DFT results

| crystal | space group | theory | result |
|---|---|---|---|
| CrFeAl₁₂ | #38 | r²SCAN | average spin moment per Cr atom including induced moments 0.80 μB; average spin moment per Fe atom including induced moments 0.69 μB |
| Sc₄CoNi₂Cu | #166 | r²SCAN | average spin moment per Co atom including induced moments 0.74 μB |
| EuAg | #62 | r2SCAN+U | average spin moment per Eu atom including induced moments 7.38 μB |
| La₃ScIn₂ | #65 | r²SCAN | average spin moment per Sc atom including induced moments 0.84 μB |
| Nb3CrMn2 | P4/mmm | r²SCAN | average spin moment per Cr atom including induced moments 0.62 μB; average spin moment per Mn atom including induced moments 0.26 μB |